Computed values

Crystal, Space group, System, Theory, Remark, Result
Si3CGe2, "I-4m2, no. 119", -, r²SCAN+rVV10, doubtful, density of states within about 0.2 eV of the Fermi level 0.044 states/eV per atom
Hf2NbN3, P-3m1, -, DFT-PBEsol, -, density of states within about 0.2 eV of the Fermi level 0.315 states/eV per atom
ZrAu2, "I4/mmm, no. 139", -, rSCAN, -, density of states within about 0.2 eV of the Fermi level 0.530 states/eV per atom; mean Fermi velocity 2.515 10⁵ m/s
Fe3CoNi2, "P4/mmm, no. 123", "+2% biaxial strain in the (001) plane, other dimensions held", DFT-PBEsol, -, density of states within about 0.2 eV of the Fermi level 0.906 states/eV per atom; spin polarisation near the Fermi level -64.64 %; largest spin moment on one atom 2.773 μB
fluorite-type LaH2, "Fm-3m, no. 225", -0.75% uniaxial strain along [001], DFT-PBEsol, -, "density of states within about 0.2 eV of the Fermi level 0.318 states/eV per atom; mean Fermi velocity 5.072 10⁵ m/s; energy relative to the unstrained cell 0.144 meV/atom; uniaxial stress, positive in tension -0.413 GPa"
IrPd2NiSi2, "P3m1, no. 156", -, DFT-PBEsol, -, density of states within about 0.2 eV of the Fermi level 0.379 states/eV per atom
NiAs-type CoAs, -, -, WC, -, density of states within about 0.2 eV of the Fermi level 0.629 states/eV per atom; mean Fermi velocity 4.846 10⁵ m/s
ordered Zr0.75Ti0.25N, "P4/mmm, no. 123", +0.75% biaxial strain in the (001) plane, DFT-PBE, -, "density of states within about 0.2 eV of the Fermi level 0.384 states/eV per atom; energy relative to the unstrained cell 2.282 meV/atom; mean in-plane stress, positive in tension 4.048 GPa"